We ran r2SCAN+rVV10 and r2SCAN on Zn2P2Se6 [C2/m] and found that its frequency ω of the strongest infrared-active mode is 434 1/cm, its integrated molar absorption coefficient of the strongest IR band is 572 km/mol, its total intensity of the IR-active modes is 2178 km/mol and its ωLO,max is 452 1/cm.

We ran r2SCAN on Br1 Li6 O5 P1 [F-43m, #216] and found that its nearest-neighbour bond length d(P–O) is 1.55 Å, its nearest-neighbour bond length d(Li–O) is 1.93 Å and its nearest-neighbour bond length d(Li–Br) is 2.93 Å.

We ran r2SCAN+SOC on n-type conduction in chalcopyrite cadmium germanium arsenide [I-42d, #122] (remark: The undoped crystal's own electrons and holes change the coefficient by 10 μV/K or more up to 10¹⁸ per cm³ at 600 K and up to 10¹⁸ at 900 K, and the second set's often at heavier doping and lower temperature too. Those values hang on the gap, and on giving electrons and holes the same relaxation time. r2SCAN usually makes a gap too narrow. HSE06 gives these bands a gap of 0.52 eV) and found that its thermoelectric power at room temperature and a carrier density of 1e+18 cm⁻³ is -84 μV K⁻¹ and its thermoelectric power at room temperature and a carrier density of 1e+19 cm⁻³ is -33 μV K⁻¹.

We ran r2SCAN on O8 Sc1 Si2 Ta1 [I-4m2, #119] (at T = 600 K) and found that its median mean free path of heat carriers is 22 nm, its median velocity of the phonons responsible for heat conduction is 3.9 km/s and its median lifetime of heat-carrying phonons is 4.8 ps.